PBE0-D3(BJ) on r2SCAN+rVV10 geometries predicts that the reaction Si-O + HBr → Si-Br + H-O of one molecule with one Si-O bond in amorphous SiO2 with one OH group to six Si (modelled as Si36O75H6) (at one 1.61 Å bond picked as typical, with the attacked Si bonded to 4 O, and the leaving O to 2 Si at an angle of 156° to the bond) (remark: the glass is a bond-switching model) has a calculated band gap at Γ of the host cell before the molecule is added of 8.18 eV, a calculated cell bandgap at the Γ point with the molecule adjacent, prior to reaction of 6.91 eV, a calculated E_LUMO − E_HOMO at Γ for the TS cell of 6.16 eV and a calculated cell bandgap at the Γ point after the reaction of 7.25 eV.